Computed values

The (21-3) surface of Hf2Ta4Rh7Sb7 (space group P1) was studied in DFT (r2SCAN) (remark: may be polar), where its γ_surf equals 1.77 J/m².

Ba3SnS5 (space group P4/ncc) was studied in r2SCAN+rVV10, where its bulk elastic modulus equals 37 GPa.

monoclinic FeGa7(BAs4O16)(AsO4)5 (space group C2, No. 5) was studied in DFT (r2SCAN), where its shear modulus equals 24 GPa and its Young's modulus equals 60 GPa.

cubic Co8ZnAl7 (space group Pm-3m, No. 221) was studied in DFT (r2SCAN), where its theoretical density equals 6.61 g/cm^3, its energy relative to the most stable decomposition products equals 18 meV/atom, its cohesive energy of the solid equals 4.49 eV per atom and its electronic DOS g(EF) equals 0.21 per eV per atom.

tetragonal TmIr4B4 (space group P4_2/n, No. 86) was studied in DFT (r2SCAN), where its theoretical density equals 14.35 g/cm^3, its energy relative to the most stable decomposition products equals -7 meV/atom and its electronic DOS g(EF) equals 0.23 per eV per atom.

The (111) facet of orthorhombic CsSnCl3 (cesium trichlorostannate) (space group Pnma, No. 62) was studied in r2SCAN+rVV10, where its γ_surf equals 0.18 J/m².

Within r2SCAN+rVV10, RaSnAs2 (space group I4/mcm) is found to have a net spin moment of 0.00 μB/atom.

Within hybrid DFT (HSE06), Lu6YO9(OH)3 (space group P-6) is found to have a theoretical electronic band gap of 4.51 eV.

Mg23OsMo8O48 (space group R3) was studied in hybrid DFT (HSE06), where its volume per atom equals 10.4 Å³ per atom.

monoclinic CuZn2AlP8 (space group P2_1/c, No. 14) was studied in r2SCAN+rVV10, where its shear modulus equals 49 GPa and its Young's modulus equals 123 GPa.

Within DFT (r2SCAN), a tetragonal Sc5Ge2S3(110) slab (space group I4/mmm, No. 139) is found to have a ΔE_ads of undissociated H2 at the r²SCAN level of -0.23 eV.

Within r2SCAN+U, trigonal Al4V2O9 (space group P-3c1, No. 165) is found to have a theoretical density of 4.31 g/cm^3 and an energy relative to the most stable decomposition products of 36 meV/atom.

Mg2Zr3N5 (space group P63/mmc) was studied in DFT (r2SCAN), where its volume per atom equals 11.6 Å³ per atom.

Within DFT (r2SCAN), the (10-17) surface of Ti3Fe5Ge2 (space group R-3m) (no spin) is found to have a γ_surf of 2.92 J/m².

Within DFT (r2SCAN), rhombohedral Eu3Ni7B2 (space group R-3m, No. 166) is found to have a ΔHf of -0.31 eV per atom.

Within HSE06+D3, monoclinic Cs6As2Se7 (space group P2_1, No. 4) is found to have a volume per atom of 38.1 Å³ per atom.